Compound & Symmetry & System & experiment & Functional & Remark & Result \\
\hline
InO₃Sc & R3c & +1% biaxial strain in the (10-10) plane, other dimensions held & - & DFT-PBE & - & theoretical band gap 2.8 eV \\
Ca2Mg2OF6 & Pmmn & +2% biaxial strain in the (001) plane & - & DFT-PBEsol & doubtful & hole mass (harmonic mean over directions) 8.236 m_e \\
ordered NiS₀.₅Se₀.₅ & P3m1 & - & - & DFT (LDA) & - & formation energy -0.3 eV/atom \\
ordered Hf₀.₅Ti₀.₅VO₄ & Pm & at 8 GPa & - & hybrid DFT (HSE06) & - & net magnetic moment 0.2 μB/atom \\
BCoNb & P6̄2m & - & - & PET-OMat-S (machine-learned potential) & - & formation energy -0.5 eV/atom \\
ordered Si₂.₅Ge₀.₅N₄ & Pm & +1% biaxial strain in the (001) plane & - & PBE+D3 & - & theoretical band gap 3.8 eV \\
TiZrS2Se2 & - & sheet & - & DFT-PBE & doubtful & density of states within about 0.2 eV of the Fermi level 0.100 states/eV per atom \\
Br₃CuIn & P2₁/c & - & - & DFT-PBEsol & - & mean distance from the Cu site to its 6 nearest neighbours 2.643 Å \\
ordered Ga₀.₇₅Al₀.₂₅N & Pmc2₁ & +3% uniaxial strain along [100] & - & GFN1-xTB (tight binding) & - & volume 13 Å³/atom \\
CPb₂Si & P6̄m2 & - & - & r²SCAN+rVV10 & doubtful: two programs disagree under rev-vdW-DF2 & lattice constant c 7.345 Å \\
AgCu2Sn & Amm2 & - & - & PET-MAD-S 1.6 (machine-learned potential) & - & volume 16 Å³/atom \\
Pb2Zn2SeTe3 & Pmmm & - & - & DFT-PBE & - & density of states within about 0.2 eV of the Fermi level 0.294 states/eV per atom \\
ScSb3Se2Te4 & R3m & - & - & PBE+D3(BJ) & - & density 6.202 g/cm³; mean distance to the nearest neighbour 2.899 Å; lattice constant a 4.139 Å; lattice constant c 58.40 Å; mean distance from the Sc site to its 6 nearest neighbours 2.921 Å \\
InN₃ScY & P3m1 & - & - & PET-OMat-S (machine-learned potential) & - & lowest optical phonon at the zone centre (negative if imaginary) 99.09 cm⁻¹ \\
ordered Sn₀.₅Si₀.₅O₂ & I4₁md & - & - & DFT (LDA) & doubtful: it includes the strain energy of another functional's geometry & formation energy -2.4 eV/atom \\
As₂CaGaLi & P3m1 & -3.6% biaxial strain in the (0001) plane & - & DFT (r2SCAN) & - & energy relative to the unstrained cell 22.85 meV/atom; mean in-plane stress, positive in tension -5.083 GPa \\
Mg10GeBi & C2 & at 1.5 GPa & - & DFT-PBE & - & density of states within about 0.4 eV of the Fermi level 0.435 states/eV per atom \\
Cl₄CsIn & P4₂/nmc & -0.75% biaxial strain in the (001) plane & - & DFT-PBEsol & - & energy relative to the unstrained cell 0.371 meV/atom; mean in-plane stress, positive in tension -0.134 GPa; hole mass (harmonic mean over directions) 5.999 m_e \\
ordered Zr₀.₅Ti₀.₅Si & Pmn2₁ & - & - & DFT-PBEsol & - & lattice constant a 3.702 Å; lattice constant b 6.697 Å; lattice constant c 5.139 Å; density 5.090 g/cm³; mean distance to the nearest neighbour 2.526 Å; shortest distance from Si to its first shell of neighbours 2.428 Å \\
Al₂HfO₆Pb & Imm2 & -3% biaxial strain in the (010) plane & - & DFT-PBE & - & lattice constant a 5.286 Å; lattice constant b 7.788 Å; lattice constant c 5.128 Å; density 8.428 g/cm³; mean distance to the nearest neighbour 1.956 Å; shortest distance from O to its first shell of neighbours 1.884 Å \\
Ag₃Co₂ & R3̄m & - & - & DFT-PBEsol & - & density of states within about 0.2 eV of the Fermi level 1.045 states/eV per atom; spin polarisation near the Fermi level -72.92 %; largest spin moment on one atom 1.788 μB \\
GeCTe4 & C2 & at 1 GPa & - & DFT-PBE & - & longest distance from Ge to its first shell of neighbours 2.721 Å; change in volume -9.072 % \\
ordered Sn₀.₂₅Si₀.₇₅ & P3m1 & +2.4% uniaxial strain along [1-100] & - & DFT (r2SCAN) & - & mean transverse strain -0.445 % \\
wurtzite AlN & P63mc & -0.8% uniaxial strain along [0001] & unstrained AlN (adamantine, P63mc): band gap = 6.2 eV (300 K) & GW (G₀W₀@PBE) & - & theoretical smallest direct gap 5.549 eV \\